Calculated properties

Hf3Ni3As4 (I-43d); r²SCAN; mean on site force constant (Hf): 138 N/m; mean on site force constant (Ni): 182 N/m; mean on site force constant (As): 166 N/m
trigonal Ca2Ga2Se2S3 (P-3m1), at 300 K; r2SCAN+rVV10; frequency below which heat is carried in 100 nm grains (50%): 74 cm-1; frequency below which heat is carried in 100 nm grains (90%): 138 cm-1